Simulation summary

germanous oxide (space group Pmma, #51) by r2SCAN+D3(BJ) -> volume 17.2 Å^3/atom
AuCu₂Li (space group I4̄m2, #119), on the lattice of AuCu2Mg by DFT-PBEsol -> electronic density of states near the Fermi level (within about 0.2 eV) 0.283 states/eV per atom, average Fermi velocity 9.385 10⁵ m/s